Calculated properties

Task: estimate the r2SCAN result for WFeSi (space group Cmcm) (no spin).
Answer: mass density 12.28 g/cm³, E_coh 5.92 eV atom⁻¹ and Fermi-level density of states 1.418 per eV per atom

Q: What does PBE give for PdMgBa (space group Pnma, No. 62)?
A: The mass density is 5.31 g/cm³, the energy relative to competing phases is -1 meV atom⁻¹, the E_coh is 2.86 eV atom⁻¹ and the Fermi-level density of states is 0.43 per eV per atom.

Task: estimate the PBE result for ScPrSi (space group I4/mmm, No. 139) (NM calculation).
Answer: mass density 4.78 g/cm³ and Fermi-level density of states 1.59 per eV per atom

Q: What does r2SCAN give for Zr₂NiS₄ (space group Cm, No. 8)?
A: The mass density is 4.53 g/cm³, the energy relative to competing phases is -12 meV atom⁻¹ and the E_coh is 5.55 eV atom⁻¹.

Q: What does r2SCAN give for RbScTi2O6 (space group Cmcm)?
A: The mass density is 3.70 g/cm³ and the E_coh is 6.39 eV atom⁻¹.

Q: What does PBE give for GaCoHf (space group Pnma, No. 62)?
A: The mass density is 11.01 g/cm³, the energy relative to competing phases is 29 meV atom⁻¹, the E_coh is 5.20 eV atom⁻¹ and the Fermi-level density of states is 0.68 per eV per atom.

Q: What does r2SCAN give for ThScS₃ (space group Cmcm, No. 63)?
A: The mass density is 5.77 g/cm³, the energy relative to competing phases is 17 meV atom⁻¹, the E_coh is 6.01 eV atom⁻¹ and the Fermi-level density of states is 0.29 per eV per atom.

In experiments on ZnLi2Ge (low-temperature β, Li2ZnSi type, P-3m1), the density is 3.77 g/cm³ (X-ray density, X-ray diffraction).
Q: What does PBE give for ZnLi₂Ge (space group P6₃/mmc, No. 194)?
A: The mass density is 3.81 g/cm³, the energy relative to competing phases is -37 meV atom⁻¹, the E_coh is 2.36 eV atom⁻¹ and the Fermi-level density of states is 0.08 per eV per atom.